formula  system  theory  remark  apparent activation barrier, referenced to the gas-phase reactant [eV]
reaction MoH2Cp2* → MoHCp2* + H* on Mo(111)  -  RPBE//rev-vdW-DF2  it probably has a faster way to split  -2.77
CH3CH2OH(a) → CH2CH2OH(a) + H(a) on Ru(0001) precovered with 0.6 p-cymene/nm²  1.59 nm² cell, cymene: p-cymene  rev-vdW-DF2  this method missed its lab check on clean surfaces' barriers; any barrier to entering the layer is left out  -0.07
reaction chd* → cyclo[CH2CHCHCHCHCH]* + H* on Ir(111) precovered with 1.9 hfac per nm²  1.61 nm² cell, chd: 1,3-cyclohexadiene, hfac: hexafluoroacetylacetonate  rev-vdW-DF2  this method missed its lab check on clean surfaces' barriers; any barrier to entering the layer is left out  -2.05
the reaction RhH(CO)4* → RhH(CO)3* + CO* on Rh(111) precovered with 9.9 H per nm²  1.01 nm² cell  optB88-vdW//rev-vdW-DF2  the same calculation in rev-vdW-DF2 missed its lab check on clean surfaces' barriers  -3.37
reaction Ni(iPr-dad)2* → Ni(iPr-dad)* + iPr-dad* on Ni/Si-terminated NiSi(111) precovered with 3.9 I per nm²  1.54 nm² cell, iPr-dad: 1,4-diisopropyl-1,4-diazabutadiene  optB88-vdW//rev-vdW-DF2  the same calculation in rev-vdW-DF2 missed its lab check on clean surfaces' barriers; a lower path may have been missed; any barrier to entering the layer is left out  -0.65
reaction AlH2(Cp)* → AlH(Cp)* + H* on Al-terminated NiAl(100)  -  rev-vdW-DF2  this method missed its lab check  -2.77
the reaction SiH4* → SiH3* + H* on Co/Si-terminated CoSi(100) precovered with 2.6 acac per nm²  1.56 nm² cell, acac: acetylacetonate  rev-vdW-DF2  this method missed its lab check on clean surfaces' barriers; the barrier may be too high, as the path starts above the reactants' lowest state; any barrier to entering the layer is left out  -0.32